According to PBE, InNaO (P4/mmm, #123) (under biaxial strain of +1.5% in the (110) plane) has a volume of 17.9 Å³ per atom.

At the r²SCAN+D3(BJ) level, Tl$_2$Ga$_2$Se$_3$Te (P3m1, #156) shows a density of 6.543 g/cm³, a mean distance to the nearest neighbour of 2.613 Å, a lattice constant a of 4.000 Å, a lattice constant c of 33.44 Å and a mean distance from the Tl site to its 4 nearest neighbours of 2.730 Å.

At the r²SCAN level, Cs$_3$LuBr$_6$ (Fm$\bar{3}$m, #225) (external pressure of 1.5 GPa) (remark: doubtful) shows a hole mass (harmonic mean over directions) of 2.372 m_e.

According to PBE, AuCo$_4$AlS$_8$ (F$\bar{4}$3m, #216) (external pressure of 4 GPa) has a volume of 15.6 Å³ per atom.

According to PBEsol, Sn3GeO8 (I-42m) (+2.4% biaxial strain in the (001) plane) has a volume of 11.2 Å³ per atom.

At the PBEsol level, CoAg$_3$ (Pmmm, #47) shows a volume of 15.2 Å³ per atom.

According to PBE, Ba$_2$CuO$_2$Te (P4/mmm, #123) has a density of states within about 0.2 eV of the Fermi level of 0.402 states/eV per atom.

According to HSE06@PBE, a 2D sheet of HfSeO (remark: doubtful) has an ionization energy of 3.90 eV.

At the LDA level, HgZnS$_2$ (P3m1, #156) (P3m1 ordering, 12% unlike pairs) (remark: doubtful: it includes the strain energy of another functional's geometry) shows an energy relative to the P3m1 order with 25% unlike pairs of -0.873 meV/atom.

According to HSE06, a 2D sheet of HgNiCl$_4$ has an electron affinity of 4.36 eV.

According to PBE, SnSi$_5$ (P3m1, #156) (remark: without LO-TO splitting) has a highest zone-center phonon of 477 cm⁻¹.

According to r²SCAN, Co$_3$PtSi$_8$ (Cmmm, #65) has a density of states within about 0.4 eV of the Fermi level of 0.261 states/eV per atom.